DFT results

PdCaO$_3$ (Cmcm)
functional: evGW0@PBEsol
computed max. energy gap near E$_F$: 2.147 eV
computed energy gap between occupied and unoccupied states: 2.147 eV

Rh$_4$YSi$_2$ (P4$_2$/mnm), neutral rhodium antisite on the silicon site (RhSi), 28 atoms/cell
functional: hybrid DFT (HSE06)
density of states N(E) averaged over approximately E$_F$ ± 0.4 eV: 0.470 states/eV per atom

MnLiCl$_3$ (R-3)
functional: DFT (PBEsol)
remark: doubtful
electron band mass: 3.27 m_0

Sr$_4$OCl$_6$ (P6$_3$mc)
functional: TASK
computed max. energy gap near E$_F$: 7.332 eV
computed energy gap between occupied and unoccupied states: 7.332 eV